DFT results

crystal, symmetry, method, result
TaNb2Rh, P42/mmc, r2SCAN, 5d-projected local density of states at the Fermi level per eV per tantalum atom 0.42; 4d-projected local density of states at the Fermi level per eV per niobium atom 0.51; 4d-projected local density of states at the Fermi level per eV per rhodium atom 0.36
YZrPb, P4/nmm, r2SCAN, 4d-projected local density of states at the Fermi level per eV per yttrium atom 0.72; 4d-projected local density of states at the Fermi level per eV per zirconium atom 0.84; 6s-projected local density of states at the Fermi level per eV per lead atom 0.004; 6p-projected local density of states at the Fermi level per eV per lead atom 0.15
MnNi6Zn2, "Fmmm, #69", r2SCAN, 3d-projected local density of states at the Fermi level per eV per manganese atom 0.20; 3d-projected local density of states at the Fermi level per eV per nickel atom 0.99; 3d-projected local density of states at the Fermi level per eV per zinc atom 0.017
Hf4C2N, "C2/m, #12", r2SCAN, 5d-projected local density of states at the Fermi level per eV per hafnium atom 0.43; 2p-projected local density of states at the Fermi level per eV per carbon atom 0.086; 2p-projected local density of states at the Fermi level per eV per nitrogen atom 0.12
Fe3AuN, "Pm-3m, #221", r2SCAN, 3d-projected local density of states at the Fermi level per eV per iron atom 0.69; 5d-projected local density of states at the Fermi level per eV per gold atom 0.065; 2p-projected local density of states at the Fermi level per eV per nitrogen atom 0.074
La3Sc, "I4/mmm, #139", r2SCAN, 5d-projected local density of states at the Fermi level per eV per lanthanum atom 1.07; 4f-projected local density of states at the Fermi level per eV per lanthanum atom 0.12; 3d-projected local density of states at the Fermi level per eV per scandium atom 1.17
CrTi4Se8, "R-3m, #166", r2SCAN, 3d-projected local density of states at the Fermi level per eV per chromium atom 0.91; 3d-projected local density of states at the Fermi level per eV per titanium atom 1.01; 4p-projected local density of states at the Fermi level per eV per selenium atom 0.094
PdInBi3, "C2/m, #12", r2SCAN+rVV10, 4d-projected local density of states at the Fermi level per eV per palladium atom 0.16; 5s-projected local density of states at the Fermi level per eV per indium atom 0.13; 5p-projected local density of states at the Fermi level per eV per indium atom 0.21; 6s-projected local density of states at the Fermi level per eV per bismuth atom 0.035; 6p-projected local density of states at the Fermi level per eV per bismuth atom 0.38
SrAu9Bi2, "R-3m, #166", r2SCAN, 4d-projected local density of states at the Fermi level per eV per strontium atom 0.41; 5d-projected local density of states at the Fermi level per eV per gold atom 0.085; 6s-projected local density of states at the Fermi level per eV per bismuth atom 0.032; 6p-projected local density of states at the Fermi level per eV per bismuth atom 0.66
LiMn3Se2S4, "P-3m1, #164", r2SCAN+rVV10, 3d-projected local density of states at the Fermi level per eV per manganese atom 0.33; 4p-projected local density of states at the Fermi level per eV per selenium atom 0.30; 3p-projected local density of states at the Fermi level per eV per sulfur atom 0.38
Pd13Au3, Amm2, r2SCAN, 4d-projected local density of states at the Fermi level per eV per palladium atom 1.41; 5d-projected local density of states at the Fermi level per eV per gold atom 0.34
Ca4YAu5, P4/mmm, r2SCAN, 3d-projected local density of states at the Fermi level per eV per calcium atom 0.64; 4d-projected local density of states at the Fermi level per eV per yttrium atom 0.82; 5d-projected local density of states at the Fermi level per eV per gold atom 0.060
Li4CoH6, "P4/mnc, #128", r2SCAN, 3d-projected local density of states at the Fermi level per eV per cobalt atom 0.32; 1s-projected local density of states at the Fermi level per eV per hydrogen atom 0.048
Cs2YMg3F12, "R-3m, #166", r2SCAN, 4d-projected local density of states at the Fermi level per eV per yttrium atom 0.009; 2p-projected local density of states at the Fermi level per eV per fluorine atom 0.75
HfCrAl6, "P4/mmm, #123", r2SCAN, 5d-projected local density of states at the Fermi level per eV per hafnium atom 0.48; 3d-projected local density of states at the Fermi level per eV per chromium atom 0.39; 3p-projected local density of states at the Fermi level per eV per aluminum atom 0.12
CaAg2Sn, "Pmmn, #59", r2SCAN, 3d-projected local density of states at the Fermi level per eV per calcium atom 0.25; 4d-projected local density of states at the Fermi level per eV per silver atom 0.030; 5s-projected local density of states at the Fermi level per eV per tin atom 0.019; 5p-projected local density of states at the Fermi level per eV per tin atom 0.28